DFT results

VMgLiO4 (Cmcm, #63) by DFT (r2SCAN) → C11 223 GPa, C12 50.7 GPa, C13 37.9 GPa, C22 202 GPa, C23 75.4 GPa, C33 189 GPa